compound  symmetry  functional  result
FeZnBiLaO6  No. 7  r²SCAN+U  mean Bader basin volume V_Bader of La 17.5 Å³; mean Bader basin volume V_Bader of Bi 16.7 Å³; mean Bader basin volume V_Bader of Zn 11.3 Å³; mean Bader basin volume V_Bader of Fe 8.4 Å³; mean Bader basin volume V_Bader of O 13.7 Å³
Cr3MoV4  No. 47  r²SCAN  imaginary part of the interband dielectric function at 3 eV 29; imaginary part of the interband dielectric function at 5 eV 10
Ni3MnLa2P4  No. 115  r²SCAN  mean net atomic charge of La from Bader analysis 1.57 e; mean net atomic charge of Mn from Bader analysis 0.73 e; mean net atomic charge of Ni from Bader analysis -0.07 e; mean net atomic charge of P from Bader analysis -0.92 e
GaPd2CaSi  No. 129  r²SCAN  worst-axis resistivity scaling figure of merit ρ0 × λ 15.7 ×10⁻¹⁶ Ω m²